DFT results

formula, symmetry, case, theory, remark, surface energy γ [J/m²]
half-Heusler ScPtSb, F-43m, (111) surface, r²SCAN+rVV10, may be polar, 1.7
cubic LiZnSb, -, (3 3 1) facet, r²SCAN+rVV10, -, 0.6
SmPt2Si2, P4/nmm, (103) surface, r²SCAN, -, 1.4
cubic Li1 Mg1 Sb1, F-43m, (1 1 1) facet, r²SCAN+rVV10, may be polar, 0.7
tetragonal In1 Pt5 Si1, P4/mmm, (1 1 2) facet, r²SCAN, -, 1.6